First-principles data

According to DFT-HSE06, a film with its surfaces parallel to the (0001) planes of magnesium titanium trioxide (~9 Å thick, outermost Ti replaced by Si) has an ionization potential of 8.35 eV.
At the HSE06@PBE level, a (11-20) slab of CuPt-type GaInP2 (6.0 Å slab) shows an ionization potential of 5.68 eV.